With r²SCAN, we obtain for a (11-20) slab of In5N2P3 [R3m, #160] (7.8 Å thick) a computed Eg of 0.9 eV.

Calculations on a 2D form of GaS [R-3m, #166] (2 layers thick) with PBE+D3(BJ) yield a nearest-neighbor distance averaged over all atoms of 2.359 Å, a thickness between the outermost atoms of 12.37 Å and an average spacing between neighboring layers of 7.713 Å.

With GGA-PBE, we obtain for a neutral O vacancy (next to 2 Hf) in HfZrO4 [P-4m2] (24-atom cell) a greatest distance moved by any host atom of 0.085 Å.

With PBE+D3(BJ), we obtain for Cs substituting for K in perovskite KMgF3 [Pm-3m] (1 in 7) a computed maximum gap around the Fermi energy of 7.388 eV and a computed HOMO-LUMO energy gap ΔEHL of 7.388 eV.

With GGA-PBEsol, we obtain for the (001) surface of rock-salt YSb [Fm-3m] (12.2 Å film) a work function Φ of 4.2 eV.

Calculations on a (10-10) slab of Mg3SeTe2 [P6_3mc, #186] (11.7 Å thick) with MACE-MPA-0 (machine-learned potential) yield an E_surf of 0.3 J/m².

With GGA-PBEsol, we obtain for a (101) slab of CoNiSi4 [P4/mmm, #123] (9.2 Å thick) a work function Φ of 5.1 eV.

With GGA-PBEsol, we obtain for a (100) slab of ordered Cd0.5Zn0.5O [Pmn2_1, #31] (6.8 Å thick) a CBM depth below vacuum of 5.0 eV.

With SCAN, we obtain for a (100) slab of In3PAs2 [C2, #5] (12.6 Å thick) an ionization energy of 5.1 eV.

Calculations on a (110) slab of HfWTe8 [P422, #89] (9.3 Å thick) with PET-OMat-S (machine-learned potential) yield an E_surf of 0.1 J/m².

With r²SCAN, we obtain for a sheet of In2TeSe a cell parameter a of 4.193 Å, a length of lattice vector b of 21.68 Å, a nearest-neighbor distance averaged over all atoms of 2.717 Å, a thickness between the outermost atoms of 5.771 Å and an average distance d_avg from Se to the 3 nearest atoms of 2.672 Å.

With AM05, we obtain for a (100) slab of FeCoPd [I4mm, #107] (5.6 Å thick) a N(E) within ~0.2 eV of EF of 0.856 states/eV per atom, a spin polarization near the Fermi level of -58.03 % and a maximum spin magnetic moment on a single atom of 3.112 μ_B.

With GGA-PBEsol, we obtain for the (110) surface of TiMoN [Imma] (5.9 Å film) a nearest-neighbor distance averaged over all atoms of 1.963 Å, a distance between the top and bottom atomic planes of the slab of 4.509 Å and a shortest interatomic distance of 1.858 Å.

Calculations on GeTiO3 [R-3, #148] with rev-vdW-DF2 yield a cell parameter a of 5.012 Å, a unit-cell parameter c of 19.44 Å, a mass per unit volume of 3.970 g/cm³, a nearest-neighbor distance averaged over all atoms of 1.956 Å and an average spacing between neighboring layers of 6.479 Å.

With PET-OMAD-S (machine-learned potential), we obtain for a neutral Se-on-S antisite in CdZnSSe [Pmm2] (under +0.75% of biaxial strain in the (100) plane ({100} on the underlying tetragonal axes), 32-atom cell, from the pure elements) a formation energy E_f of 0.2 eV.

Calculations on neutral V_Hg in ordered Cd0.5Hg0.5Te [R3m, #160] (calculated in a cell of 28 atoms) with HSE (remark: doubtful) yield a total spin magnetic moment of the cell of 2 μ_B.